## Pd8AgSe2 (space group Cm)
DFT (r2SCAN) results
DOS at the Fermi level: 0.53 per eV per atom